PBEsol predicts that Ba4Sn2SO7 (C2/m) has an E_f of -2.22 eV atom⁻¹. WC predicts that tetragonal MnN (I4/mmm) (remark: doubtful: it includes the strain energy of another functional's geometry) has an E_f of -0.63 eV atom⁻¹. PBEsol gives tetragonal Ca5Al4Sn (P4/mmm) an E_f of -0.30 eV atom⁻¹. r2SCAN+D3(BJ) predicts that orthorhombic VW3Se8 (Pmm2) has an E_f of -0.65 eV atom⁻¹. PET-OMat-S (machine-learned potential) gives MnFePtNi (Pmmm) an E_f of -0.17 eV atom⁻¹. PBEsol gives monoclinic ordered Cd0.5Hg0.25Zn0.25S (Cm) an E_f of -0.54 eV atom⁻¹. HSE06 gives trigonal TaPtSe2Te2 (P-3m1) (remark: doubtful: it includes the strain energy of another functional's geometry) an E_f of -0.45 eV atom⁻¹. optB88-vdW predicts that tetragonal Mg4GaSn5 (P4/mmm) (remark: doubtful: it includes the strain energy of another functional's geometry) has an E_f of -0.08 eV atom⁻¹. r2SCAN predicts that tetragonal Sr3Mg4Y (P4/mmm) has an E_f of -0.05 eV atom⁻¹. PET-OMat-S (machine-learned potential) predicts that tetragonal Rh4NiPtAl6 (P4/mmm) has an E_f of -0.97 eV atom⁻¹. HSE06 predicts that monoclinic La2Au2Cu (C2/m) has an E_f of -0.66 eV atom⁻¹. MS-B86bl gives tetragonal ZrPd8 (I4/mmm) an E_f of -0.44 eV atom⁻¹. PBEsol gives Ga3Al3P4As2 (P3m1) an E_f of -0.43 eV atom⁻¹. TM gives orthorhombic CaLaIrPt (Amm2) an E_f of -0.57 eV atom⁻¹. MS2 gives rhombohedral Lu6TeO12 (R-3) an E_f of -3.27 eV atom⁻¹. PBEsol predicts that monoclinic ordered MgS0.25Se0.25Te0.5 (C2/m) has an E_f of -1.05 eV atom⁻¹.